Computed values

Within HSE06 on r2SCAN geometries, an In atom (with a share of the trapped electrons; neighbours O at 2.11, 2.27, 2.32, 2.40 and 2.44 Å; nearest metal Ga at 2.65 Å; 2.29 Å from the defect) at an O vacancy holding one H (charge -1; as H on metal; the missing O was bonded to 3 In and 1 Ga; nearest metals Ga at 2.0 Å, Ga at 2.2 Å, In at 2.3 Å, In at 2.3 Å and In at 2.9 Å) in amorphous InGaZnO4 (a-InGaZnO4) (remark: such values missed their lab check, which had only other elements; a learned potential made the glass; metals trap two of the electrons, and in HSE06 such forms are almost never as stable as charge +1; includes a lasting rearrangement of the glass) is found to have a quadrupole coupling C_Q of ¹¹⁵In of -382 MHz and a field-gradient asymmetry η of 0.15.